First-principles data

1. CeCrP₂N₆ (C2/c, no. 15): r2SCAN nearest-neighbour bond length d(P–N) 1.61 Å, nearest-neighbour bond length d(Cr–N) 1.98 Å, nearest-neighbour bond length d(Ce–N) 2.35 Å
2. Ti₅Bi₄ (I4/m, no. 87): r2SCAN magnetization M 0.6 μB per atom
3. Mg₂Zn (P-62m, no. 189): r2SCAN volume-specific absorption cross-section σ_abs/V of a small sphere in H₂O (400–700 nm) 5.7 μm²/μm³, volume-specific absorption cross-section σ_abs/V of a small sphere in H₂O (700–1350 nm) 1.6 μm²/μm³
4. Sc2IrGa2 (P4/mbm): r2SCAN ρλ along the worst axis 42.2 ×10⁻¹⁶ Ω m²